formula, symmetry, theory, result
monoclinic Sn2Pd2TiHf, #6, r²SCAN with spin–orbit coupling, valence-band split-off energy 0.059 eV; spin-splitting energy ΔE (VB) 8 meV; conduction-band spin splitting 0.00 meV; SOC-induced spin-splitting parameter α (conduction band) 0.09 eV Å
monoclinic Au4AgMg, #12, r2SCAN, mean imaginary part of the interband dielectric function from 800 to 2500 nm 23